DFT results

compound, symmetry, method, remark, formation energy per atom [eV/atom]
Ga5NPAs3, Imm2, DFT (PBEsol), -, -0.23
Al2Fe5, R-3m, r2SCAN meta-GGA, doubtful: it includes the strain energy of another functional's geometry, -0.19
PbBa3O5, P-43m, HSE06 hybrid DFT, -, -2.08
BaLuCuS3, Cmcm, r2SCAN meta-GGA, -, -1.97